DFT results

We ran r2SCAN shifted to the HSE06 gap on hexagonal IrRuBa$_3$LiO$_9$ (space group P6$_3$mc) and found that its n(0) is 2.48, its electronic part of the relative permittivity (ε$_{el}$) is 6.13, its optical constant n at 589 nm is 3.24, its long-wavelength Δn is 0.323, its optical birefringence at 589 nm is 1.361 and its direct absorption edge (α = 1 μm⁻¹) is 1.80 eV.
We ran r2SCAN shifted to the HSE06 gap on orthorhombic NbLaSr$_2$N$_4$ (space group Pmn2$_1$) and found that its n(0) is 2.35, its electronic part of the relative permittivity (ε$_{el}$) is 5.54, its optical constant n at 589 nm is 2.49, its long-wavelength Δn is 0.064, its optical birefringence at 589 nm is 0.096 and its direct absorption edge (α = 1 μm⁻¹) is 3.13 eV.
When monoclinic YMn₂AlO₈B₂ (space group No. 7) is calculated with r2SCAN+U shifted to the HSE06 gap, the n(0) is 1.78, the electronic part of the relative permittivity (ε$_{el}$) is 3.18, the optical constant n at 589 nm is 1.81, the long-wavelength Δn is 0.041, the optical birefringence at 589 nm is 0.044 and the Abbe no. is 52.
When orthorhombic CrCo$_2$NaF$_8$ (space group Cmmm) is calculated with r2SCAN+U shifted to the HSE06 gap, the n(0) is 1.53, the electronic part of the relative permittivity (ε$_{el}$) is 2.35, the optical constant n at 589 nm is 1.55, the long-wavelength Δn is 0.034, the optical birefringence at 589 nm is 0.036 and the Abbe no. is 51.
We ran r2SCAN shifted to the HSE06 gap with spin–orbit coupling on orthorhombic BiS$_2$H (space group Pnma) and found that its n(0) is 3.03, its electronic part of the relative permittivity (ε$_{el}$) is 9.20, its optical constant n at 589 nm is 3.73, its long-wavelength Δn is 0.419, its optical birefringence at 589 nm is 0.803 and its direct absorption edge (α = 1 μm⁻¹) is 2.07 eV.
When monoclinic Sn$_2$PaLi$_3$Te$_6$ (space group C2/m) is calculated with r2SCAN+rVV10 shifted to the HSE06 gap, the n(0) is 3.38, the electronic part of the relative permittivity (ε$_{el}$) is 11.4, the optical constant n at 589 nm is 3.84, the long-wavelength Δn is 0.396, the optical birefringence at 589 nm is 0.663 and the direct absorption edge (α = 1 μm⁻¹) is 1.50 eV.
We ran r2SCAN+rVV10 shifted to the HSE06 gap on Cd3SnCl8 (space group R-3m) and found that its n(0) is 1.93, its electronic part of the relative permittivity (ε$_{el}$) is 3.73, its optical constant n at 589 nm is 1.98, its long-wavelength Δn is 0.065, its optical birefringence at 589 nm is 0.070 and its Abbe no. is 25.
When K2UTeO7 (space group P21/c) is calculated with r2SCAN shifted to the HSE06 gap, the n(0) is 1.82, the electronic part of the relative permittivity (ε$_{el}$) is 3.31, the optical constant n at 589 nm is 1.86, the long-wavelength Δn is 0.042, the optical birefringence at 589 nm is 0.037 and the Abbe no. is 32.